Calculated properties

compound  space group  case  method  result
CaF2-type Al2Pt  -  -  DFT (r2SCAN)  r2SCAN resistivity of a square wire of width 8 nm at room temperature 17.1 micro-ohm cm
NiBe3Al2  P63/mmc  -  r²SCAN with the coupling to phonons  linear specific heat coefficient at the r2SCAN level 2.49 mJ/(mol K²)
CrB-type NiB  -  -  DFT (r2SCAN)  total magnetic moment per atom 0.0 Bohr magnetons per atom
IrSiP  Pmn21  -  DFT (r2SCAN)  ρ_calc 9.17 g/cm³; formation energy with respect to competing phases 83 meV/atom; energy of cohesion 5.69 eV per atom
CsW2O6  Fd-3m  double counting: following, kelvin: 600, wavelength: 633  r²SCAN+DMFT at 600 K with no U on the anions, paramagnetic, from the conductivity under 0.5 eV  DMFT plasma frequency from the optical conductivity below 0.5 eV 1.82 eV
Zr7Ca2O16  R-3  -  DFT (r2SCAN)  ρ_calc 5.21 g/cm³; formation energy with respect to competing phases -4 meV/atom; energy of cohesion 7.26 eV per atom
Pd2Co3O9  P-1  -  DFT (r2SCAN)  calculated energy gap 0.1 eV
CuFe  P4/mmm  -  OFR2  calculated energy gap 0.0 eV